Task: estimate the r²SCAN+rVV10 with HSE06 band edges result for Fm-3m CaO (100) with an I4/mmm Gd2BiO2 (001) overlayer (remark: this method failed a lab check: a barrier's change between two metals on one substrate; 4f levels left out).
Answer: electron barrier 4.26 eV and hole barrier 1.06 eV

Q: What does r²SCAN+rVV10 give for a film of Fm-3m SrCl2 (110) on P3_221 SiO2 (01-11)?
A: The shortest distance across is 2.09 Å.